{"formula": "NiS₂O₈", "sg": "C2/m, No. 12", "xc": "r²SCAN+U+rVV10 and PBEsol+U", "largest ωLO among the polar modes [1/cm]": 1287}
{"formula": "Li2CdGeO4", "sg": "Pmn21", "xc": "r2SCAN meta-GGA", "largest ωLO among the polar modes [1/cm]": 802}